First-principles data

Compound & Symmetry & Case & Method & Remark & Result \\
\hline
L12 Al3Sc(111) / 7 atomic planes of Ta-terminated rock-salt TaN(111) / L12 Al3Sc(111) junction & - & bottom layer first, near-coincidence cell with 4, 13 and 4 surface unit cells, strain no more than 2.1%, twist angles between neighbouring crystals' close-packed directions θ$_{1}$ = 14°, θ$_{2}$ = 14°, leads mutually twinned & LAK + Landauer transport & the same calculation in r2SCAN missed its lab check on sharp joins of pure metals; an idealized interface & resistance-area product 3.71 fΩ m²; ⟨R⟩, average electron reflection probability 66.7 %; area-normalised Landauer conductance, G/A 0.1798 ×10¹⁵ S/m² \\
zincite (ZnO) & - & complex of nitrogen at the oxygen position and silicon at the zinc position, charge +1, atom: Si with 1 N at 1.69 Å and 3 O at 1.69 Å, part of the defect & r2SCAN meta-GGA & - & Si Bader charge q (ground state) 3.14 e \\
gaseous ZrCpF3⁻ & - & doublet, anion of: (cyclopentadienyl)trifluorozirconium & ωB97X-D3(BJ) & - & minimum stockholder (Hirshfeld) spin population at an individual F atom 0.02; maximum Hirshfeld spin population on a single F atom 0.04 \\
H-passivated GaN(0001), except at the reaction site & - & reaction NH2* + H* → NH3(g) (recombinative desorption) at two neighbouring top atoms (Ga-NH2 and Ga-H), H-covered to 0.75 monolayer, 1.05 nm² periodic surface cell & rev-vdW-DF2//r2SCAN+rVV10 & not checked against measurements; the surface rearranged as it relaxed & E$_{rxn}$ to fully separated products 2.64 eV; pre-desorption reaction energy (to adsorbed products) 0.96 eV; energy of desorption of the gaseous product 1.68 eV \\
Ni at the Σ5 (210)[001] symmetric tilt grain boundary in fcc Rh & - & substituting for Rh, 3.1 solute atoms per nm² & r2SCAN meta-GGA & the functionals differ on the solute's moment & local magnetic moment on the Ni solute 0.70 Bohr magnetons \\
adsorbate-free W(110) surface & - & ordered monolayer of the amine C8H19N (R-NH2 → RNH2*, R = octyl), 1-molecule cell, 3.54 molecules/nm² & rev-vdW-DF2 & not checked against measurements & reaction energy per molecule relative to the uncoated surface and gas-phase molecules (negative = favorable) -1.82 eV; area-normalised energy of reaction between the uncoated substrate and the vapour (negative when exothermic) -6.4 eV/nm²; bare-surface work function Φ$_{0}$ 5.11 eV \\
gas-phase reaction Ir(thd)(cod) + NH3 → Ir(NH2)(cod) + Hthd & - & cod: 1,5-cyclooctadiene, thd: 2,2,6,6-tetramethyl-3,5-heptanedionato & ωB97M(2)//PBE0-D3(BJ) & not checked against measurements; a species has a lower, rearranged form & molar enthalpy of reaction, Δ_rH_m, at 298 K 193.4 kJ/mol \\
amorphous InGaZnO4 & - & O atom (bonded to 2 Ga and 1 Zn; 2.53 Å from the defect) at interstitial H (charge -1; as a hydroxyl; nearest metals Zn at 2.2 Å, Ga at 2.4 Å, Ga at 2.6 Å, In at 2.7 Å and Ga at 3.1 Å) & r2SCAN meta-GGA & not checked against measurements; a learned potential made the glass; the structure isn't a minimum in HSE06; metals trap two of the electrons, and in HSE06 such forms are almost never as stable as charge +1; includes a lasting rearrangement of the glass; without the cell's charged background, about 0.2 eV higher per unit of positive charge; with the core hole its sign may differ & initial-state contribution to the O 1s binding energy shift from the average over O atoms in the defect-free film -0.15 eV; change in the atom's initial-state O 1s binding energy on introducing the defect 0.27 eV \\
amorphous GaZnO_x (Ga/Zn = 1/1) & - & O atom (bonded to 2 Ga and 1 Zn; 3.28 Å from the defect) at an O vacancy holding one H (charge -1; as H on metal; the missing O was bonded to 3 Ga; nearest metals Ga at 1.8 Å, Ga at 1.9 Å, Ga at 2.3 Å, Zn at 3.1 Å and Zn at 3.2 Å) & r2SCAN meta-GGA & not checked against measurements; a learned potential made the glass; metals trap two of the electrons, and in HSE06 such forms are almost never as stable as charge +1; without the cell's charged background, about 0.2 eV higher per unit of positive charge; with the core hole its sign may differ & initial-state contribution to the O 1s binding energy shift from the average over O atoms in the defect-free film -0.28 eV; change in the atom's initial-state O 1s binding energy on introducing the defect 0.10 eV \\
amorphous InZnO_x (In/Zn = 1/5) & - & Zn atom (bonded to 4 O; 3.85 Å from the defect) at interstitial H (charge -1; as a hydroxyl; nearest metals Zn at 2.3 Å, Zn at 2.4 Å, Zn at 2.4 Å, Zn at 2.5 Å and In at 2.8 Å) & HSE06 on r2SCAN geometries & such values missed their lab check; a learned potential made the glass; it may ionize in a larger cell; metals trap two of the electrons, and in HSE06 such forms are almost never as stable as charge +1 & C_Q(⁶⁷Zn) -20.9 MHz \\
amorphous In-Ga-Zn oxide (In:Ga:Zn = 4:2:3) & - & O vacancy (charge +1; the missing O was bonded to 2 In and 2 Zn; nearest metals In at 1.9 Å, Zn at 2.2 Å, In at 2.3 Å, Zn at 2.6 Å and In at 3.4 Å) & LAK on r2SCAN geometries & not checked against measurements; a learned potential made the glass; this form is never the stable one in HSE06 & standard deviation of the full EPR spectrum due to In, Ga and H hyperfine splittings 279.3 mT; standard deviation of the full EPR spectrum due to In, Ga and H hyperfine splittings excluding the largest-contributing nucleus 109.5 mT; participation ratio (PR) of the spin density as a fraction of a roughly 170-atom cell 0.054 \\
gas-phase dissociation MgMe → Mg + CH3 & - & - & ωB97M-V//ωB97X-D3(BJ) & not checked against measurements & energy required to break the bond at T = 0 K 0.92 eV \\
[Cr(C$_{6}$H$_{5}$O$_{7}$)(H$_{2}$O)$_{3}$] species in an aqueous medium & - & octahedral, quartet, ligand bound by 1 alcohol O and 2 carboxyl O, protonated at carboxyl O; ligand, in any protonation state: citrate & B3LYP-D4/C-PCM with no outer waters & - & bond length from Cr to the ligand's alcohol O 1.891 Å; minimum Cr–O_carboxyl bond distance 1.938 Å; longest Cr–O coordination bond length to a carboxyl donor atom 1.948 Å; shortest Cr–O(water) distance 2.060 Å; max. chromium–water bond length r(Cr–O$_{w}$) 2.074 Å \\
InGaZnO4 (R3m) with Ti on 11.1% of the In sites (1.4×10²¹ cm⁻³) & - & crystal with Ga and Zn in separate layers, periodic array of neutral dopants, at the undoped r2SCAN lattice, no spin-orbit coupling & TASK on r2SCAN geometries & not checked against measurements; dopant states pin the Fermi level, so the carrier count is an estimate & mean energy of the third-lowest majority-spin Ti d level in the conduction band (above the valence band edge) 6.19 eV; bottom of the third-lowest majority-spin Ti d level in the conduction band (above the valence band edge) 5.76 eV; top of the third-lowest majority-spin Ti d level in the conduction band (above the valence band edge) 6.63 eV; filling of the third-lowest majority-spin Ti d level in the conduction band 0.0 %; share on Ti of the third-lowest majority-spin Ti d level in the conduction band 45 % \\
Ru & No. 194 & exchange of a solute Ag atom with a neighboring Ru vacancy, hop length 2.64 Å, hop vector (0.33, 0.67, 0.5) in units of the lattice vectors a, b, c & PBEsol + a wind-force scattering model & the same calculation in r2SCAN missed its lab check; its sign is often wrong in transition metals & electron-wind coefficient K = Z*$_{wind}$ ρ for current along the jump (negative for a push along the electron flow) 24 μΩ cm \\
the aqueous half-reaction [SbCl(OH)5]⁻ + 2 H⁺ + 2 e⁻ ⇌ [SbCl(OH)3]⁻ + 2 H2O & - & - & ωB97M-V/C-PCM//B3LYP-D4 with no outer waters & the same calculation in ωB97M-V/SMD missed its lab check & standard electrode potential vs SHE 0.63 V \\
gas-phase abstraction Pt(MeCp)(CH3)3 + OH → Pt(MeCp)(CH2)(CH3)2 + H2O & - & - & ωB97X-D3(BJ) & - & length of the first reactant's carbon–hydrogen bond undergoing reaction 1.10 Å; Mayer bond order (MBO) of the reactive C–H bond in the first reactant 0.96; Hirshfeld charge q_Pt in reactant 1 0.49 e; net atomic charge on the first reactant's reaction-site C from Hirshfeld population analysis -0.22 e \\
CH$_{3}$CO/δ-Ni$_{2}$Si(100) (Ni-terminated, axes b < a < c) & - & - & rev-vdW-DF2 & - & minimum adsorbate–surface C–Ni distance 1.88 Å; minimum adsorbate–surface O–Ni distance 1.97 Å; C–H bond length in the adsorbate 1.10 Å; C–C bond length in the adsorbate 1.51 Å; C–O bond length in the adsorbate 1.25 Å \\
β-Si$_{3}$N$_{4}$ & - & tin at the silicon position, energetically preferred configuration in each charge state & HSE06 hybrid DFT & not checked against measurements & ΔE$_{f}$ (q = 0) at a hydrostatic volume change ΔV/V$_{0}$ = -1.5% 280 meV; ΔE$_{f}$ (q = 0) at a hydrostatic volume change ΔV/V$_{0}$ = +1.5% -273 meV; formation energy at -2% (001) biaxial strain relative to the unstrained crystal, q = 0 543 meV; formation energy at +2% (001) biaxial strain relative to the unstrained crystal, q = 0 -539 meV; change in defect formation energy at -1% strain under uniaxial stress along [100] for charge state 0, most favorable orientation 56 meV; change in defect formation energy at +1% strain under uniaxial stress along [100] for charge state 0, most favorable orientation -100 meV \\
B at the Σ5 (210)[001] symmetric tilt grain boundary in fcc Ir & - & interstitial, 3.03 solute atoms per nm² & PBEsol with spin–orbit coupling + Landauer transport & the same calculation in r2SCAN missed its lab check on pure metals' clean boundaries; may not be converged & solute-induced increase in specific grain boundary resistance 0.029 fΩ m²; resistance-area product 0.525 fΩ m²; ⟨R⟩, average electron reflection probability 50.7 %; area-normalised Landauer conductance, G/A 0.9649 ×10¹⁵ S/m² \\
amorphous HfO2 with 6.7 OH per nm² & - & surface Hf atom (bonded to 5 O, and to O of the adsorbate; 2.4 Å below the adsorbate-free surface's top heavy atom) beside reacted HCHO (turned into CH3O2 (with OH from the slab, on Hf)), coverage 0.84 per nm² & HSE06 ΔSCF on r2SCAN+rVV10 geometries & its lab check passed, but had no case like this; one small patch, and a learned potential made the glass; its calibration, in a metal, may not carry over; other products may be lower; less sure for a transition metal in a compound & E$_{B}$(Hf 4f7/2) (adsorbate-free surface E$_{vac}$ = 0, calibrated to one experimental line) 20.91 eV \\
gas-phase reaction MoO2(NMe2)2 → MoO2H(NMe2) + MeN=CH2 & - & - & PBE0-D3(BJ) & not checked against measurements & enthalpy of activation at 298 K (one step) 202.9 kJ/mol; S$_{TS}$ − S$_{reactants}$ at 298 K and 1 bar, single step -6 J/(mol K) \\
substitutional F on the O site in amorphous In-Ga-O (In:Ga = 1:1) & - & on O site, pre-defect bond distances to Ga/In/In = 1.83/2.09/2.10 Å, E$_{C}$ − E$_{F}$ = 0, w.r.t. ½F$_{2}$ and ½O$_{2}$ & HISS & a learned potential made the glass; not checked against measurements; one site in one model & formation energy of the defect in the +1 charge state -0.15 eV \\
Al$_{2}$O$_{3}$/Al$_{0.25}$Ga$_{0.75}$N(0001) & - & O atom (bonded to 3 Al at 1.75 to 1.89 Å; 5.3 Å from the defect's centre; 3.4 Å into the amorphous Al2O3 from the interface at the Ga face (0001) of Al0.25Ga0.75N) at an O vacancy (charge +1; spin moment 1 μB; 4.8 Å into the amorphous Al2O3 from the interface at the Ga face (0001) of Al0.25Ga0.75N) in a stack & PBEsol ΔSCF on HSE06 geometries & atoms' shifts narrowly missed their lab check; one small model of the interface; the glass has partly ordered; the mean of any spin-split line; atoms move off their sites & O 1s binding energy shift with respect to the same atom without the defect 0.55 eV \\